{"formula": "AlGa3Sn4Te4", "sg": "Pm, no. 6", "xc": "r2SCAN+rVV10", "density of states within about 0.4 eV of the Fermi level [states/eV per atom]": 0.091}
{"formula": "Hf2GaN", "sg": "R-3m", "case": "-1% uniaxial strain along [11-20]", "xc": "optB88-vdW", "density of states within about 0.2 eV of the Fermi level [states/eV per atom]": 0.346, "mean Fermi velocity [10⁵ m/s]": 5.127}
{"formula": "Hg2Y3", "sg": "P4/mmm, no. 123", "case": "6 GPa", "xc": "r2SCAN", "volume [Å³/atom]": 25}
{"formula": "Pt2PdFe9", "sg": "P4/mmm, no. 123", "case": "-1.5% axial strain in the [001] direction", "xc": "r2SCAN", "density of states within about 0.4 eV of the Fermi level [states/eV per atom]": 0.845, "spin polarisation near the Fermi level [%]": -68.23, "largest spin moment on one atom [μB]": 2.984}
{"formula": "ScSiO", "sg": "R-3m, no. 166", "case": "at the lattice parameters of YSiO", "xc": "mBJ", "onset of strong absorption (10 per μm) [eV]": 1.449, "reflectance at 589 nm [%]": 36.93, "refractive index at 589 nm": 3.646, "extinction coefficient at 589 nm": 1.240, "refractive index at 193 nm": 1.972, "extinction coefficient at 193 nm": 1.885}
{"formula": "CdZn5S6", "sg": "R3, no. 146", "case": "+4.5% axial strain in the [11-20] direction", "xc": "r2SCAN", "mean electron mass [m_e]": 0.19}
{"formula": "Ni3Co4Ga", "sg": "P4/mmm, no. 123", "xc": "r2SCAN+SOC", "net moment [μB/atom]": 1.1}
{"formula": "RbTlAg2Te2", "sg": "Pnnm, no. 58", "case": "P2/m ordering, 75% unlike pairs", "xc": "r2SCAN", "volume [Å³/atom]": 33}